Calculated properties

## bare Si(001)-(2×1) surface, biaxial strain +3.0%, neutral In atom on Si's site, slab model with a 2.51 nm² lateral cell
HSE06-D3(BJ)//r2SCAN+rVV10 results
remark: r2SCAN+rVV10 missed its lab check; a bare dimer is flat rather than buckled in some state; a structure isn't fully relaxed; its electronic state is in doubt; on this stretched face a flat dimer may be lower; the reference has a trapped carrier, so it depends on that one's depth
segregation energy from layer 9 to the surface layer, negative if favorable: -1.74 eV
E$_{seg}$(9→3), inter-row site, negative = favourable: -0.85 eV
E(layer 4, between dimer rows) − E(layer 9): -0.56 eV
energy of the atom in the sixth layer relative to the ninth layer: -0.21 eV

## clean C(001)-2×1 (diamond), neutral S atom on C's site, slab model with a 1.01 nm² lateral cell
rev-vdW-DF2//r2SCAN+rVV10 results
remark: r2SCAN+rVV10 missed its lab check; a carrier lies partly on the slab's underside; its electronic state is in doubt; the reference's carrier lies at the surface, so it depends on that one's depth
segregation energy from layer 9 to the surface layer, negative if favorable: -9.90 eV
E$_{seg}$(9→3), inter-row site, negative = favourable: -3.57 eV
energy change on moving the atom from the ninth to the third layer, beneath a dimer row: -3.49 eV
E(layer 4, between dimer rows) − E(layer 9): -2.64 eV
E(layer 4, under a dimer row) − E(layer 9): -1.59 eV
energy of the atom in the sixth layer relative to the ninth layer: -0.70 eV

## clean Ge(001)-2×1, strained by −3.0% in its plane, neutral Ga atom on Ge's site, 1.20 nm² cell
rev-vdW-DF2//r2SCAN+rVV10 results
remark: r2SCAN+rVV10 missed its lab check
segregation energy from layer 9 to the surface layer, negative if favorable: -0.33 eV
segregation energy to the 2nd atomic layer from the 9th (negative = energetically favored): 0.02 eV
E$_{seg}$(9→3), inter-row site, negative = favourable: -0.09 eV
energy change on moving the atom from the ninth to the third layer, beneath a dimer row: -0.03 eV
E(layer 4, between dimer rows) − E(layer 9): -0.03 eV
E(layer 4, under a dimer row) − E(layer 9): 0.05 eV